compound & symmetry & functional & lattice constant a [Å] & lattice constant c [Å] & density [g/cm³] & mean distance to the nearest neighbour [Å] \\
\hline
Hf₃N₄Nb & R-3m, rhombohedral & PBE & 3.196 & 31.18 & 12.36 & 2.246 \\